DFT results

## Mg5In2 (C2/m, No. 12), In-site Ga (Ga_{In}) (site 2 of 2), 25% Ga substitution
GGA-PBE results
mean density of states in a window of roughly ±0.4 eV centred on EF: 0.375 states/eV per atom

## WSiC2 (P6_3mc, No. 186), neutral W-on-Si antisite defect (W_{Si}), 32-atom supercell
GGA-PBEsol results
mean density of states in a window of roughly ±0.4 eV centred on EF: 0.402 states/eV per atom

## NbMoS4 (P-6m2, No. 187), (0001) biaxial strain, ε∥ = +3%
PBE+D3(BJ) results
remark: doubtful
mean density of states in a window of roughly ±0.4 eV centred on EF: 0.382 states/eV per atom

## Y3Sc3FeP2 (Amm2, No. 38)
r²SCAN results
mean density of states in a window of roughly ±0.4 eV centred on EF: 0.924 states/eV per atom

## Si2CGe (R3m)
r²SCAN results
mean density of states in a window of roughly ±0.4 eV centred on EF: 0.081 states/eV per atom

## NbWSe4 (Pmmn, No. 59), neutral W-on-Nb antisite defect (W_{Nb}), 24-atom supercell
GFN1-xTB (tight binding) results
mean density of states in a window of roughly ±0.4 eV centred on EF: 0.463 states/eV per atom

## In2NAs (P3m1, No. 156)
GGA-PBEsol results
mean density of states in a window of roughly ±0.4 eV centred on EF: 0.185 states/eV per atom

## Ni6InAs (P4/mmm, No. 123), In-site Al (Al_{In}), on 1 of 4 sublattice sites
GGA-PBEsol results
mean density of states in a window of roughly ±0.4 eV centred on EF: 0.689 states/eV per atom

## GeSi3C3Sn (Cm, No. 8)
LDA results
mean density of states in a window of roughly ±0.4 eV centred on EF: 0.090 states/eV per atom

## L21 LuCu2In
GGA-PBE results
mean density of states in a window of roughly ±0.4 eV centred on EF: 0.351 states/eV per atom

## Hf2TiMoSi4 (Pm, No. 6)
TPSS results
mean density of states in a window of roughly ±0.4 eV centred on EF: 0.541 states/eV per atom

## HfZr2N3 (P-3m1), Nb substituting for Zr (site 1 of 2), 8.33% Nb
revPBE results
mean density of states in a window of roughly ±0.4 eV centred on EF: 0.274 states/eV per atom

## hexagonal Laves phase zirconium dialuminide, Al-site Zn (Zn_{Al}) (site 1 of 2), on 1 of 24 sublattice sites
r²SCAN results
mean density of states in a window of roughly ±0.4 eV centred on EF: 0.372 states/eV per atom

## Ta2NbC2Si (I4mm, No. 107)
BLYP results
mean density of states in a window of roughly ±0.4 eV centred on EF: 0.342 states/eV per atom

## PbGe (F-43m, No. 216)
GGA-PBE results
mean density of states in a window of roughly ±0.4 eV centred on EF: 0.212 states/eV per atom

## Au3AgIn (P3m1, No. 156), In-site Sn (Sn_{In}), on 1 of 6 sublattice sites
LAK results
mean density of states in a window of roughly ±0.4 eV centred on EF: 0.349 states/eV per atom

## ordered In0.5Ga0.5Se (P4/mmm, No. 123), Se-site Sb (Sb_{Se}) (next to 4 Ga and 2 In), on 1 of 16 sublattice sites
GGA-PBE results
mean density of states in a window of roughly ±0.4 eV centred on EF: 0.396 states/eV per atom

## TiHfCN (P4mm, No. 99)
WC results
mean density of states in a window of roughly ±0.4 eV centred on EF: 0.272 states/eV per atom

## VZn3 (Pm-3m, No. 221)
WC results
mean density of states in a window of roughly ±0.4 eV centred on EF: 0.499 states/eV per atom

## MoVS4 (P-6m2), Fe substituting for V, 1 in 4
r2SCAN+D3(BJ) results
remark: doubtful
mean density of states in a window of roughly ±0.4 eV centred on EF: 0.128 states/eV per atom
spin polarization near EF: -16.11 %
total spin moment ms of the cell: 0.986 Bohr magnetons
largest local magnetic moment (spin contribution): 1.618 Bohr magnetons

## In3Te4 (Fd-3m, No. 227), neutral Te-on-In antisite defect (Te_{In}) (6-fold site), 28-atom supercell
GGA-PBEsol results
mean density of states in a window of roughly ±0.4 eV centred on EF: 0.406 states/eV per atom

## rock-salt TiC (Fm-3m), Sc substituting for Ti, 1 in 16
r²SCAN results
mean density of states in a window of roughly ±0.4 eV centred on EF: 0.146 states/eV per atom

## Ge3C (P-3m1, No. 164), Ge-site As (As_{Ge}) (next to 4 Ge), on 1 of 24 sublattice sites
LDA results
mean density of states in a window of roughly ±0.4 eV centred on EF: 0.193 states/eV per atom

## ordered Ta0.5Nb0.5Co2 (F-43m, No. 216), Co-site Zn (Zn_{Co}), on 1 of 16 sublattice sites
TPSS results
mean density of states in a window of roughly ±0.4 eV centred on EF: 1.434 states/eV per atom
spin polarization near EF: -1.05 %
total spin moment ms of the cell: 0.441 Bohr magnetons
largest local magnetic moment (spin contribution): 0.052 Bohr magnetons